Computed values

## ZnSe (F-43m) with Cl on 1.56% of the Se sites (3.4×10²⁰ cm⁻³), periodic array of neutral dopants, at the undoped r2SCAN lattice, no spin-orbit coupling
LAK on r2SCAN geometries results
remark: not checked against measurements
dopant scattering potential for electrons (rms matrix element times cell volume, between states 0.48 Å⁻¹ apart and 0.94 eV from the band edge): 150 eV Å³